First-principles data

Formula; Method; Remark; Maximum zone-center phonon frequency (no LO-TO splitting) [1/cm]
tolbachite (CuCl2); rev-vdW-DF2; without LO-TO splitting; 289